Computed values

crystal & space group & system & theory & E$_{vac}$ − E$_{CBM}$ [eV] & lab value \\
\hline
SrH$_2$PbO$_2$Br$_2$ (010) surface & Cm & 4.0 Å film & r2SCAN meta-GGA & 2.2 & - \\
In$_2$AlAsSb$_2$ (100) surface & I$\bar{4}$m2 & 6.6 Å film & HSE06 hybrid DFT & 4.4 & - \\
sodium metagallate (010) surface & Pna2$_1$ & 10.8 Å film & HSE06 hybrid DFT & 2.7 & - \\
α-cristobalite SiO2 & P41212 & (001) surface, 5.3 Å film & GGA-PBEsol & 4.3 & SiO2 (amorphous): electron affinity = 0.9 eV (298 K) \\